At the SevenNet-l3i5 (machine-learned potential) level, orthorhombic IrRu2Fe6Ni3 (Cmmm) (remark: doubtful: the cell and its end members may not have kept one structure) shows a formation energy referenced to the P4/mmm phases of RuFe2Ni and IrFe2Ni of -12.58 meV/atom.